First-principles data

Y2RuCo in No. 225, (1 1 0) face, 9.4 Å thick; r2SCAN meta-GGA; calculated band gap 0.00 eV
LaRhPdP2 in P4/nmm, (100) surface, 8.4 Å film; HSE06 hybrid DFT; calculated band gap 0.00 eV
YAlO3 perovskite, (0 0 1) face, 5.2 Å thick; HSE06 hybrid DFT; calculated band gap 4.89 eV
Y2ZrN3 in No. 164, (10-10) face, 5.8 Å thick; HSE06 hybrid DFT; calculated band gap 0.00 eV
BaTiO3 in No. 11, (0 0 1) face, 12.6 Å thick; vdW-DF; calculated band gap 3.81 eV [lab value: bulk BaTiO3 (tetragonal, P4mm): band gap = 3.26 eV (298 K)]
RbScPo2 in No. 166; LC-ωPBE; calculated band gap 5.47 eV
Sc2Nb2Fe2Si3Ge in No. 8; HISS+SOC; calculated band gap 0.00 eV
NbFe4Pt5 in No. 123, (1 0 1) face, 10.8 Å thick; DFT (PBEsol); calculated band gap 0.00 eV
LaRuSi2 in No. 11, (0 1 0) face, 10.2 Å thick; HISS+SOC; calculated band gap 0.00 eV
Ta2Pd in No. 129, (0 0 1) face, 9.3 Å thick; r2SCAN+D3(BJ)-ATM; calculated band gap 0.00 eV
Ti2PbN in No. 166; DFT-LDA; calculated band gap 0.00 eV
Ca3Ni4In4 in I-43m, (001) surface, 3.8 Å film; HSE06 hybrid DFT; calculated band gap 0.00 eV
Tl2TaSBr5 in No. 107; vdW-DF3-opt2; calculated band gap 1.51 eV
In2Al2NAs3 in No. 115; TM; calculated band gap 0.00 eV
Li2CaAg2As2 in R-3m, (10-11) surface, 11.2 Å film; DFT (PBEsol) (remark: doubtful: the gap is so narrow that the bands may be crossed or inverted); calculated band gap 0.13 eV
Gd2CCl in No. 166; HSE06 hybrid DFT; calculated band gap 0.00 eV
LaIrGa3 in No. 107; DFT (PBEsol); calculated band gap 0.00 eV
TiPdCuIn in No. 216; HSE06 hybrid DFT; calculated band gap 0.00 eV
Rb2PdH4 in No. 139, (1 0 0) face, 9.0 Å thick; DFT (PBEsol); calculated band gap 2.59 eV
Y6AsBi3Sb2 in No. 5; DFT (PBEsol); calculated band gap 0.00 eV
Ru4FeIr4 in No. 139, (1 0 1) face, 13.6 Å thick; r2SCAN meta-GGA; calculated band gap 0.00 eV
Fe5Ir in No. 65, (0 1 0) face, 13.0 Å thick; HSE06 hybrid DFT; calculated band gap 0.00 eV
Ag2SiTe3 in No. 9, (0 1 0) face, 6.6 Å thick; HISS+SOC; calculated band gap 0.65 eV
hcp Sn in P63/mmc, (0001) surface, 21.3 Å film; DFT (PBEsol); calculated band gap 0.00 eV [lab value: bulk Sn (α (gray tin), Fd-3m): band gap = 0.0 eV (zero-gap)]